DFT results

Compound, Theory, Remark, Result
LuTa/amorphous HfO2, r²SCAN, a learned potential made the glass; this method failed a lab check: effective work function on HfO₂, effective work function (EWF) 3.354 eV
Hf(0001)/NaF(110), r²SCAN+rVV10, this method failed a lab check: a work of adhesion's change between two substrates, ideal work of separation 0.92 J/m^2; work of adhesion (limited to the metal's work of cohesion) 0.92 J/m^2; contact angle (CA) 125 degrees
IrTe2 deposited on ZnO(10-10), r²SCAN, -, areal energy density of the interface 0.98 J/m^2
Pt2Si deposited on CdZnTe2(001), r²SCAN with HSE06 band edges, this method failed a lab check: a barrier's change between two contacts on one III–V crystal; this method failed a lab check: a barrier's change between two nitrides or other such compounds on Si or Ge, n-type barrier height 0.81 eV; p-type barrier height 0.67 eV